{"compound": "PbCsI2Br perovskite", "space_group": "P4/mmm, tetragonal", "method": "r2SCAN", "mh* (harmonic average over directions) [mₑ]": 0.162}
{"compound": "L10 NiFe", "space_group": "P4/mmm", "system": "+1% biaxial strain in the (001) plane, other dimensions held", "method": "PBE", "remark": "without LO-TO splitting", "highest optical phonon frequency at Γ [cm^-1]": 280}
{"compound": "Y2BeP2S", "space_group": "P-6m2, hexagonal", "method": "r2SCAN", "formation energy from the elements [eV per atom]": -1.26}
{"compound": "MoS2 (moly disulfide)", "system": "nanosheet, +1.6% equibiaxial in-plane strain", "method": "HSE06", "electron affinity [eV]": 4.35}
{"compound": "Zr5C2N3", "space_group": "C2/m, monoclinic", "system": "under uniaxial strain of +1.5% in the [100] direction", "method": "r2SCAN", "longest Zr bond length in the first coordination shell [Å]": 2.369, "strain averaged over the two transverse directions [%]": -0.306}
{"compound": "CuNi", "space_group": "Pm-3m, cubic", "method": "PBEsol", "atomic volume [Å³ per atom]": 10.8}
{"compound": "Ni3Co3FeMn", "space_group": "P-4m2, tetragonal", "system": "P = 6 GPa", "method": "MACE-MPA-0 (machine-learned potential)", "atomic volume [Å³ per atom]": 11.0}
{"compound": "TiZr2N3", "space_group": "P-3m1, trigonal", "system": "-1.5% (0001) biaxial strain", "method": "PBEsol", "density of electronic states g(E) within roughly 0.2 eV on either side of the Fermi level [states/eV per atom]": 0.336, "energy relative to the unstrained structure [meV per atom]": 7.155, "half-trace of the in-plane stress tensor (compression negative) [GPa]": -7.094}
{"compound": "wurtzite MgO", "space_group": "P63mc", "system": "-1.5% biaxial strain in the (11-20) plane", "method": "SCAN", "theoretical minimum direct energy gap [eV]": 4.212, "measured": "unstrained MgO (Fm-3m): band gap 7.8 eV (direct)"}
{"compound": "GeBiInSe4", "space_group": "I-4m2, tetragonal", "method": "PET-OMAD-S (machine-learned potential)", "formation energy from the elements [eV per atom]": -0.26}
{"compound": "Ru3W", "space_group": "Pm-3m, cubic", "method": "r2SCAN+rVV10", "atomic volume [Å³ per atom]": 14.1}
{"compound": "Sn4S5SeTe2", "space_group": "Cm, monoclinic", "system": "+4.5% (010) biaxial strain", "method": "PBE", "remark": "doubtful: the average over energy may be far from the value at the Fermi level itself, and can even change the other way", "density of electronic states g(E) within roughly 0.4 eV on either side of the Fermi level [states/eV per atom]": 0.174}